First-principles data

*MoHO2F → *MoO2F + *H over Mo(110) by rev-vdW-DF2 (remark: this method puts whole depositions too far uphill) -> ΔE of reaction with adsorbates at infinite separation -0.21 eV
F-terminated β-Ga2O3(010) (11.6 F/nm²), ligand transfer F* + Al(CH3)3 → CH3* + AlF(CH3)2, which hands CH3 to a top Ga atom (originally bonded to 3 F and 2 O; already with 2 CH3 in place of as many F; already 2.8 Å from its original site), surface area of 1.37 nm² per cell by r2SCAN+rVV10 (remark: not checked against measurements; a surface atom is also pulled from its site; other bonds change too; the surface is metastable, as it has a lower form) -> ΔE_rxn (separated reactants → separated products) -0.07 eV, E_des of the gaseous product 1.41 eV
bare (111) face of platinum, reaction Mo(cht)(CO)3 → Mo(cht)(CO)2* + CO* (Mo(cht)(CO)3 = tricarbonyl(cycloheptatriene)molybdenum), A = 1.07 nm² per cell by r2SCAN+rVV10 (remark: not checked against measurements; its electronic state is in doubt) -> reaction energy from the separated reactants to the adsorbed products, with the surface annealed -4.25 eV
Cl/Si(001)-(2×1), Cl-covered everywhere but the reaction site, reaction BH3(g) → BH2* + H* (dissociative adsorption) at the two atoms of one dimer (bare Si and bare Si), A = 2.36 nm² per surface cell by rev-vdW-DF2//r2SCAN+rVV10 (remark: not checked against measurements) -> energy of reaction, from isolated reactants to product -2.10 eV
hydrogenated amorphous silicon carbide (SiC:H) with 42% H (modelled as Si40C44H60), reaction Si-H + HF → Si-F + H2 of one molecule with one Si-H bond, at one 1.49 Å bond picked as typical, with the attacked Si bonded to 2 H and 2 C, and the leaving H to 1 Si by r2SCAN on r2SCAN+rVV10 geometries (remark: the same calculation in r2SCAN+rVV10 missed its lab check on reaction energies; the glass is a bond-switching model) -> ΔE_rxn (vs. free molecule + empty glass, by-product removed to the gas phase, negative = favourable) -1.28 eV
amorphous Si2N2O with 1.7 NH2, 3.4 OH and 3.4 NH per nm², reaction O-H* + SiH3Me → O-SiH2Me* + H2 (SiH3Me = methylsilane), 1.18 nm² cell by r2SCAN+rVV10 (remark: not checked against measurements; its edge-sharing tetrahedra may be unusually reactive; one patch of a glass that a learned potential made; the gaseous product is hardly bound there; the slab has a lower form) -> reaction energy from the separated reactants to the adsorbed products -1.07 eV
SiH2Cl2* dissociation into SiH2Cl* and Cl* on the Si-terminated C49-TiSi2(021) surface (a < c < b) by rev-vdW-DF2 (remark: not checked against measurements) -> ΔE of reaction with adsorbates at infinite separation -1.32 eV
amorphous SiO2 with 4.1 OH/nm², reaction O-H* + O-Mo(NtBu)2(NMe2)* → (O)2Mo(NtBu)2* + HNMe2 (later ligand exchange; following O-H* + Mo(NtBu)2(NMe2)2 → O-Mo(NtBu)2(NMe2)* + HNMe2; the grafted Mo is bonded to one O of the surface), A = 1.45 nm² per surface cell by ωB97M-V//r2SCAN+rVV10 (remark: not checked against measurements; may be largely strain; one patch of a glass that a learned potential made) -> reaction energy including product desorption 0.66 eV, energy of reaction to the adsorbed products (desorption not included) -0.11 eV, product desorption energy 0.77 eV
N atom transfer from adsorbed CCN to the Al-terminated θ-CuAl2(001) surface, leaving C2* by RPBE//rev-vdW-DF2 (remark: not checked against measurements) -> ΔE of reaction with adsorbates at infinite separation 0.10 eV
*PFO → *PF + *O over Ru(0001) by RPBE//rev-vdW-DF2 (remark: not checked against measurements) -> ΔE of reaction with adsorbates at infinite separation -0.51 eV
Langmuir–Hinshelwood step cyclo[CCCHCHCHCH](a) + O(a) → cyclo[CCCCHCHCH](a) + OH(a) over Ir(111) by RPBE//rev-vdW-DF2 (remark: not checked against measurements) -> ΔE of reaction with adsorbates at infinite separation 1.01 eV
amorphous Si3N4 with surface densities of 4.3 NH2 and 4.3 NH per nm², reaction [CH2O3S]H* + RuO4 → [CH2O3S]ORuO2(OH)* at a full inhibitor layer of methanesulfonic acid (bound by MeSO3H + NH2* → CH3SO3* + NH3; 3.4 per nm²), less one molecule per cell,, A = 1.16 nm² per cell by optB88-vdW//r2SCAN+rVV10 (remark: not checked against measurements; its edge-sharing tetrahedra may be unusually reactive; one patch of a glass that a learned potential made; the slab has a lower form) -> reaction energy from the separated reactants to the adsorbed products -0.84 eV
*HCOOH → *COOH + *H over Rh(111) by optB88-vdW//rev-vdW-DF2 (remark: not checked against measurements) -> ΔE of reaction with adsorbates at infinite separation -0.50 eV
amorphous InGaZnO4 with 6.9 OH/nm², reaction O-H* + SiMe3(NMe2) → O-SiMe3* + HNMe2 (SiMe3(NMe2) = (dimethylamino)trimethylsilane), A = 1.16 nm² per cell by HSE06-D3(BJ)//r2SCAN+rVV10 (remark: not checked against measurements; one patch of a glass that a learned potential made; the slab has a lower form) -> reaction energy from the separated reactants to the adsorbed products -1.57 eV, ΔE_rxn (separated reactants → separated products) -0.99 eV, by-product desorption energy 0.58 eV
bare amorphous HfO2 surface, etch step *HfBr3 + HBr(g) → *HfBr3-Br + H (on 1 O) (HBr splitting its H-Br bond; once the site has reacted with 3 HBr), surface area of 1.19 nm² per cell by r2SCAN+rVV10 (remark: not checked against measurements; a surface atom is also pulled from its site; one patch of a glass that a learned potential made; other bonds change too; the product isn't quite the equation's) -> reaction energy referenced to the separated reactants -1.48 eV
Hf2Si2O5N2 (amorphous), reaction Hf-N + H2O → Hf-OH + H-N of one molecule with one Hf-N bond, minimum encountered when sampling such bonds by r2SCAN on r2SCAN+rVV10 geometries (remark: the same calculation in r2SCAN+rVV10 missed its lab check on reaction energies; a learned potential made the glass; the search is unsure in glasses with a metal; the attacked bond doesn't fully break) -> energy of reaction from the separated gas molecule and glass, negative when energetically favored -1.51 eV